## zinc-blende InP [F-43m], interstitial Mo
HSE06 results
remark: a lower state may be missing; less sure for a partly filled d or f shell; a charge may not be stable; this method missed its lab check
ε(2+/3+) − Ev: 0.18 eV
Ec − ε(2+/3+): 1.24 eV

## glassy HfSiO4, reaction Si-O + H2 → Si-H + H-O of one molecule with one Si-O bond, at one 1.61 Å bond picked as typical, with the attacked Si bonded to 4 O, and the leaving O to 2 Si at an angle of 136° to the bond
PBE0-D3(BJ) on r2SCAN+rVV10 geometries results
remark: a learned potential made the glass
calculated Eg (Γ point, unreacted cell without the molecule): 6.71 eV
calculated supercell band gap at Γ with the unreacted molecule nearby: 6.71 eV

## (101) surface of α-cristobalite SiO2 with 4.9 Q³ silanols/nm², band of the Si-O stretch of OH bonded to Si (mixed with the motion of the slab's own bonds; the lower in wavenumber of 2 such; one mode per cell) at the reacting site after the step O-H* + SiPh(OMe)3 → O-SiPh(OMe)2* + MeOH, 1.6 nm² cell
rev-vdW-DF2 results
remark: such values missed their lab check in r2SCAN+rVV10; the product may have lower forms
ω_harm: 923 cm⁻¹

## amorphous Ga-Zn oxide (Ga:Zn = 2:1), Ga atom (bonded to 4 O; to 5 O without the defect; 1.90 Å from the defect) at an O vacancy (charge +2; the missing O was bonded to 1 Ga and 2 Zn; nearest metals Ga at 1.9 Å, Zn at 2.9 Å, Ga at 2.9 Å, Zn at 3.0 Å and Zn at 3.1 Å)
HSE06 on r2SCAN geometries results
remark: such values missed their lab check; a learned potential made the glass
⁷¹Ga quadrupolar coupling constant C_Q: 41.3 MHz